the chromium gallium arsenide Cr₂GaAs (P2₁, #4) (sheared by +6.75% between the [100] and [010] axes) was studied in DFT-r2SCAN, where its density of states within about 0.2 eV of the Fermi level equals 0.697 states/eV per atom, its spin polarisation near the Fermi level equals 17.24 % and its largest spin moment on one atom equals 2.069 μB. the zirconium titanium nitride Zr₂TiN₃ (P2₁/m, #11) (+2% equibiaxial strain in (010)) was studied in PW91, where its density of states within about 0.4 eV of the Fermi level equals 0.378 states/eV per atom.